Computed values

evGW0@PBEsol predicts that P at the N position in orthorhombic BaLaNO (Pmc2$_1$) (dopant: P, 25%) has a calculated width of the largest electronic gap close to E$_F$ of 1.935 eV and a calculated gap between the highest occupied and lowest unoccupied levels of 1.935 eV. HSE06 gives a neutral P monovacancy in rhombohedral FrNa$_2$Cu$_3$P$_2$ (R$\bar{3}$m) (32-atom supercell) a calculated width of the largest electronic gap close to E$_F$ of 1.215 eV and a calculated gap between the highest occupied and lowest unoccupied levels of 0.000 eV. PBEsol+DMFT predicts that Mo at the Ta position in wolframite-type scandium orthotantalate (P2/c) (substituted fraction x = 1/4) has a largest long-lived d-shell local moment in the paramagnetic state of 0.873 μB and a largest instantaneous d-shell magnetic moment of 1.625 μB. PBEsol predicts that monoclinic Sr$_2$Y$_2$Au$_2$SeS$_5$ (Pm) has a conduction-band effective mass of 0.45 m0.